DFT results

Task: estimate the TPSS result for a (100) slab of orthorhombic Pb₂CdS₃ (lead cadmium sulfide) (Immm) (film 6.0 angstroms in thickness).
Answer: computed bandgap energy 0.00 eV